Compound, System, Method, Remark, Quadrupole coupling C_Q of ²H [MHz], Field-gradient asymmetry η
amorphous InGaZnO4 of low density (5.53 g/cm³), "H atom (of a hydroxyl; nearest O at 0.967 and 2.46 Å; its O has Ga at 1.98 Å (which has 5 O), Zn at 2.04 Å (5 O), Ga at 2.26 Å (5 O)) at interstitial H (charge +1; as a hydroxyl; nearest metals Zn at 2.4 Å, Ga at 2.6 Å, Ga at 2.6 Å, In at 3.1 Å and Zn at 3.2 Å)", r²SCAN, "such values missed their lab check, which had only other elements; a learned potential made the glass", 0.298, 0.03